Simulation summary

| Crystal | Symmetry | Case | Functional | Remark | Calculated VBM–CBM gap [eV] | experimental value |
|---|---|---|---|---|---|---|
| Mn2Ge | P-62m | (10-10) face, 16.7 Å thick film | DFT (PBEsol) | - | 0.00 | - |
| Ti4TaN4 | I4/m | (1 0 0) face, 13.3 Å thick film | WC | - | 0.00 | - |
| W5As4 | I4/m | (1 1 0) face, 6.8 Å thick film | hybrid DFT (HSE06) | - | 0.00 | - |
| ordered Ge0.2Si0.8 | I4_1/amd | (0 0 1) face, slab thickness 20.5 Å, H-passivated | DFT (PBEsol) | - | 0.60 | Ge0.2Si0.8 (alloy, amorphous): optical gap 1.62 eV (film, hydrogenated (a-Si1-xGex:H), glow discharge) |
| Cd2Hg3S2Te3 | R3m | (11-20) surface, 4.4 Å film | hybrid DFT (HSE06) | - | 2.28 | - |
| BaPd2P4 | I4/mmm | (1 0 0) face, 6.8 Å thick film | DFT (r2SCAN) | - | 0.00 | - |
| Hf4Ru3Ir | I4/mmm | (1 0 0) face, 11.4 Å thick film | HISS | - | 0.00 | - |
| fcc Ni | - | (1 1 1) face, 12.0 Å thick film | DFT (PBEsol) | - | 0.00 | bulk Ni (Fm-3m): band gap 0 eV (a metal, no gap) |
| Ta3Zn2N | P4_132 | (0 0 1) face, 6.9 Å thick film | DFT (r2SCAN) | - | 0.00 | - |
| LiFeO3 | Pnna | (1 0 0) face, 4.8 Å thick film | hybrid DFT (HSE06) | not the ground state | 1.45 | - |
| CaMgP2Te6 | R3 | - | PBE0 | - | 2.73 | - |
| In3SnBi | C2/m | (001) surface, 10.6 Å film | hybrid DFT (HSE06) | - | 0.00 | - |
| Cu8GaGe2 | Immm | - | hybrid DFT (HSE06) | - | 0.00 | - |
| TaAu5 | C2/m | (1 0 0) face, 6.0 Å thick film | DFT-LDA | - | 0.00 | - |
| Hf2Ru | P4/mmm | - | hybrid DFT (HSE06) | - | 0.00 | - |
| ordered La2TiN2Te1.5S0.5 | Amm2 | - | hybrid DFT (HSE06) | - | 0.82 | - |
| Ta3Mn | P4/mmm | (110) surface, 4.4 Å film | DFT (PBEsol) | - | 0.00 | - |
| GeI2 | P-3m1 | isolated sheet, layer count 1 | HSE12s | - | 2.79 | - |
| SnGe2 | I-4m2 | (1 0 0) face, slab thickness 4.2 Å, H-passivated | HSE12+SOC | - | 2.01 | - |
| YCo2In | Pmma | (001) surface, 7.1 Å film | hybrid DFT (HSE06) | - | 0.00 | - |
| YAgSSe | P2_1 | (1 0 0) face, 12.5 Å thick film | hybrid DFT (HSE06) | - | 2.47 | - |
| BaAuZnIn | R3m | (11-20) face, 11.4 Å thick film | hybrid DFT (HSE06) | - | 0.00 | - |
| Zn2AlNO2 | Cmc2_1 | (1 0 0) face, 14.2 Å thick film | N12-SX | - | 3.58 | - |
| Cs2PdAuO4 | Amm2 | (010) surface, 13.0 Å film | BEEF-vdW | - | 0.00 | - |